Computed values

Calculations on a substitutional Bi atom in c-silicon (charge 0, spin 1/2, about Td symmetry, nucleus: Si with 4 Si at 2.35 to 2.36 Å, 5.78 Å from the atom with the most spin, mean of 12 alike) with DFT-HSE06 (remark: the cell is far too small for this state; the isotropic part lacks core polarization) yield an isotropic ²⁹Si hyperfine coupling a of -19.7 MHz and an axial ²⁹Si hyperfine coupling b (A∥ = a + 2b) of -0.13 MHz.
With PBEsol on HSE06 geometries, we obtain for the Mg-Mg pair (Mg_Si–Mg_Si) in quartz (silica) (P3221, #154) (charge -1, spin 1/2, about C1 symmetry, nucleus: Si with 4 O at 1.60 to 1.70 Å, 2.63 Å from the atom with the most spin) (remark: the isotropic part lacks core polarization) an isotropic ²⁹Si hyperfine coupling a of 9.64 MHz and an axial ²⁹Si hyperfine coupling b (A∥ = a + 2b) of -0.68 MHz.
With PBEsol on HSE06 geometries, we obtain for P on Si's site next to a vacancy of Si in 3C-SiC (F-43m) (3C polytype, charge 0, spin 3/2, about Cs symmetry, nucleus: Si with 4 C at 1.83 to 1.92 Å, 4.91 Å from the atom with the most spin, mean of 2 alike) (remark: the isotropic part lacks core polarization) an isotropic ²⁹Si hyperfine coupling a of 7.35 MHz and an axial ²⁹Si hyperfine coupling b (A∥ = a + 2b) of -0.19 MHz.
Calculations on the Al-Si pair (Al_Hf–Si_Hf) in o-hafnium oxide (Pca21, #29) (charge 0, spin 1/2, about C1 symmetry, nucleus: Si with 4 O at 1.64 to 1.67 Å, part of the defect, 2.82 Å from the atom with the most spin) with r²SCAN on HSE06 geometries (remark: a lower, rearranged state exists; the electron may be partly the host's own; the isotropic part lacks core polarization) yield an isotropic ²⁹Si hyperfine coupling a of 3.70 MHz and an axial ²⁹Si hyperfine coupling b (A∥ = a + 2b) of -0.32 MHz.